Calculated properties

Task: estimate the rev-vdW-DF2 result for the band of the torsion of OH bonded to Si (one mode per cell) at the reacting site after the step Hf-O-H* + TiCl4 → Hf-O-TiCl3* + HCl (earlier: HfCl4 binds at O-H and loses Cl as HCl, then H2O replaces the grafted group's Cl with OH, releasing HCl (three times)) on (101) surface of α-cristobalite SiO2 with 4.9 Q³ silanols/nm² (cell area 1.6 nm²) (remark: not checked against measurements; the product may have lower forms; less sure, as it couples to atoms that were held).
Answer: absolute IR intensity A per cell (E-field perpendicular to the surface) 0.2 km/mol

Task: estimate the r2SCAN+rVV10 result for the band of the umbrella of GeH3 bonded to Si (mixed with the umbrella of GeH3 bonded to Ge; one mode per cell) at the reacting site after the step Ge2H6(g) → GeH3* + GeH3* (at two bonded surface atoms (bare Si and bare Ge)) on (110)-oriented silicon with hydrogen surface termination outside the reaction site (cell area 1.3 nm²) (remark: not checked against measurements; the product may have lower forms).
Answer: absolute IR intensity A per cell (E-field perpendicular to the surface) 120 km/mol